* GeSb2Se4, 2D slab: revTPSS (remark: doubtful: the gap is so narrow that the bands may be crossed or inverted) theoretical energy band gap 0.11 eV
* TaIrTe4 (#31), biaxial ε_∥ = -1%, (001) plane: PBE+D3(BJ) energy relative to the unstrained structure 2.451 meV/atom, average in-plane normal stress (+ tensile, − compressive) -1.533 GPa
* BiNb2PS4 (#164): WC near-Fermi-level density of states (DOS, window half-width ≈ 0.2 eV) 0.300 states/eV per atom
* PdNi6Al (#123), biaxial ε_∥ = -1.6%, (001) plane: PET-OMat-S (machine-learned potential) energy relative to the unstrained structure 4.101 meV/atom, average in-plane normal stress (+ tensile, − compressive) -3.671 GPa
* HfZrSi4 (#22): PBE near-Fermi-level density of states (DOS, window half-width ≈ 0.2 eV) 0.326 states/eV per atom
* BaPbSn2O6 (#123): MACE-MPA-0 (machine-learned potential) volume per atom 14.3 A^3/atom
* SrGaSO2 (P4/mmm): LDA ρ 5.035 g/cm^3, ⟨d_NN⟩ 2.217 Å, lattice constant a 3.976 Å, lattice parameter c 4.619 Å, average of the 4 shortest interatomic distances from the Ga site 1.988 Å
* NiAl3 (#12): r2SCAN near-Fermi-level density of states (DOS, window half-width ≈ 0.2 eV) 0.443 states/eV per atom